Computed values

r²SCAN predicts that Ag₆Cu (C2/m, no. 12) has a real part of the dielectric constant at a wavelength of 633 nm of -16 and an Im(ε) at 633 nm of 1.4.

r²SCAN predicts that Ag₂La (Imma, no. 74) has a La 5d orbital occupancy per atom of 2.3, a mean energy of the filled lanthanum 5d states measured from the Fermi level of -2.01 eV, a La 4f orbital occupancy per atom of 0.1, a mean energy of the filled lanthanum 4f states measured from the Fermi level of -1.89 eV, an Ag 4d orbital occupancy per atom of 9.8 and a mean energy of the filled silver 4d states measured from the Fermi level of -5.09 eV.

r2SCAN + SOC gives RbNaMoS4 (P21/m) a magnitude of the valence-band spin splitting of 0.00 meV, a valence-band spin-splitting constant of 0.00 eV Å, a CB spin splitting of 0.00 meV and a conduction-band spin-splitting coefficient α of 0.00 eV Å.

r2SCAN+rVV10 predicts that Te₁₂V₇ (C2/m, no. 12) (remark: metallic, and in good metals electrons carry most of the heat) has a ratio of bulk modulus to shear modulus of 1.81, a longitudinal wave velocity of 3.30 km s⁻¹, a transverse elastic wave velocity v_t of 1.86 km s⁻¹, an average acoustic velocity of 2.07 km s⁻¹, a T_Debye of 210 K and a theoretical minimum κ_L of 0.45 W m-1 K-1.

r2SCAN+U+rVV10 predicts that VBrF (C2/m) has a calculated energy gap of 2.9 eV.

r2SCAN+rVV10 gives ClLiO₂ (P4₂/ncm, no. 138) an electron DOS effective mass of 1.3 m0, a conduction-band effective DOS at 300 K of 3.6e+19 per cm³, a ΔE to next CB of 0.12 eV, a hole mass of 4.7 m0, a hole DOS effective mass of 8.8 m0 and a valence band effective density of states N_v at 300 K of 6.6e+20 per cm³.

r2SCAN+rVV10 predicts that C₃₀H₃₄P₂S₂ (P1, no. 1) has a m_e* (15° from [100]) of 7.1 m0 and an electron effective mass at 19° from the normal to the ab plane of 31 m0.

r2SCAN+rVV10 gives AgF₂ (Cmce, no. 64) a ratio of bulk modulus to shear modulus of 2.72, a longitudinal wave velocity of 3.98 km s⁻¹, a transverse elastic wave velocity v_t of 1.98 km s⁻¹, an average acoustic velocity of 2.22 km s⁻¹, a T_Debye of 277 K and a theoretical minimum κ_L of 0.78 W m-1 K-1.